First-principles data

When N(i)–Sc(Ga) in gallium mononitride (charge +1, spin 1, about Cs symmetry, nucleus: N with 4 Ga at 1.90 to 1.96 Å, 2.82 Å from the atom with the most spin, mean of 2 alike) is calculated with DD-PBE0 on HSE06 geometries (remark: the sign means little, as η is near 1), the e²Qq/h (¹⁴N) is -0.59 MHz. When V(O)–Sr(Zr) in baddeleyite (zirconium(IV) oxide) (charge +1, spin 1/2, on the O site with 3 Zr at a mean 2.09 Å, about C1 symmetry, nucleus: O with 3 Zr at 2.04 to 2.11 Å, 2.7 Å from the atom with the most spin) is calculated with r²SCAN on HSE06 geometries (remark: this charge is never the stable one; in a test radical the isotropic part was over 25% off the all-electron value), the isotropic hyperfine parameter a for ¹⁷O is -5.06 MHz and the ¹⁷O dipolar hyperfine coupling T (A∥ = a_iso + 2T) is -4.65 MHz. When the gas-phase dissociative electron attachment e⁻ + MgCp(OSiMe3) → Mg(OSiMe3) + Cp⁻ is calculated with ωB97M-V//ωB97X-D3(BJ) (remark: not checked against measurements), the thermodynamic threshold (T = 0 K) is 1.83 eV. When a Mo atom (in C5MoO5; bonded to 4 C and O, and to 2 Pd of the surface) of reacted Mo(CO)6 (split into C5MoO5 (on Pd) and CO (on Pd)) on bare Pd(111) (coverage 0.95 per nm²) is calculated with PBEsol ΔSCF on r²SCAN+rVV10 geometries (remark: not checked against measurements; other products may be lower; less sure for a transition metal in a compound), the vacuum-referenced Mo 3d5/2 binding-energy shift from Mo bonded to 6 C in gas-phase molybdenum hexacarbonyl (using the adsorbate-free surface's work function) is -1.77 eV. We ran ωB97X-D3(BJ) on the transition state of the gas-phase insertion Ti(CH3)2Cp2 + SiF2 → Ti(SiF2CH3)(CH3)Cp2 (on the singlet potential energy surface) and found that its bond-breaking Ti···C distance is 2.27 Å, its MBO of the breaking Ti–C bond is 0.80, its forming Ti–Si bond length is 3.02 Å, its Mayer bond index for the forming Ti-Si bond is 0.47, its forming Si–C bond length is 2.36 Å and its Mayer bond index for the forming Si-C bond is 0.39. We ran rev-vdW-DF2 on the band of the antisymmetric Mo-F stretch of F bonded to Mo (mixed with the motion of the slab's own bonds; 2 modes per cell) at the reacting site after the step N-H* + MoF6 → N-MoF5* + HF on NH2/NH-terminated β-Si3N4(0001) (6.0 NH2 nm⁻², 6.0 NH nm⁻²) (simulation cell of 1.5 nm²) (remark: not checked against measurements; other bonds also changed, which the equation doesn't show; the product may have lower forms; less sure, as it couples to atoms that were held) and found that its per-cell infrared absorption intensity for light polarized normal to the surface is 21 km/mol. We ran HSE06 on r²SCAN geometries on an In atom (bonded to 6 O; 3.69 Å from the defect) at interstitial H (charge -1; as H on metal; nearest metals Ga at 1.6 Å, In at 1.9 Å, Ga at 2.9 Å, Ga at 3.3 Å and In at 3.6 Å) in amorphous indium-gallium oxide (1:2 In:Ga) (remark: such values missed their lab check, which had only other elements; a learned potential made the glass; usually not the lowest form at this charge) and found that its ¹¹⁵In nuclear quadrupole coupling constant (C_Q) is 109 MHz. When substitutional Mn in carbon (C) in Fd-3m (charge +1, spin 1, about C3v symmetry, nucleus: C with 4 C at 1.53 to 1.55 Å, 3.91 Å from the atom with the most spin, mean of 12 alike) is calculated with DD-PBE0 on HSE06 geometries, the A_iso(¹³C) is -0.80 MHz, the ¹³C anisotropic hyperfine parameter b (A∥ = a + 2b) is -0.15 MHz and the net unpaired spin inside the atomic Voronoi polyhedron is -0.003 electrons. When interstitial Au in α-quartz GeO2 in P3121 is calculated with DD-RSH-CAM (remark: a lower state may be missing; this method missed its lab check on levels), the zero-phonon line energy E_ZPL for capture of an electron by the defect with charge +2 is 5.57 eV, the lattice relaxation energy for electron capture by the +2 charge state is 1.19 eV, the avg. phonon energy (e⁻ capture at q = +2) is 63 meV, the lower-bound Huang-Rhys factor for capture of an electron by the defect with charge +2 is 18.9, the classical barrier height E_b for radiationless electron capture at defect charge +2 is 4.01 eV and the emission peak energy for radiative electron capture in charge state +2 is 4.37 eV. When the fcc Cu Σ5(210)[001] symmetric tilt grain boundary with substitutional Ge (areal density of 1 Ge per 0.14 nm² of interface, extension normal to the interface at 0 K, in-plane cell vectors frozen, 30-site bicrystal, minimum width 3.6 Å, interfaces 12 Å apart, strain relative to the Ge-free bicrystal length, tensile stress positive) is calculated with RPBE (remark: not fully relaxed), the normal stress σ at a strain of 21% is 6.3 GPa. When gaseous Mo(NtBu)2Me2 (name: bis(tert-butylimido)dimethylmolybdenum) is calculated with binary-encounter-Bethe (BEB) theory on G0W0 levels//ωB97X-D3(BJ) (remark: not checked against measurements), the peak electron-impact TICS is 40.8 Å² and the electron energy at the ionization cross section maximum is 72 eV. When the reaction Al(CO)2* + 3 F* → Al vacancy + AlF3(CO)2(g) at a top Al atom (originally bonded to 6 F) on α-AlF3(01-12) at its sixfold-coordinated site (cell area 1.92 nm²) is calculated with HSE06-D3(BJ)//r²SCAN+rVV10 (remark: not checked against measurements; a state may be metastable), the etch product desorption energy is 2.57 eV.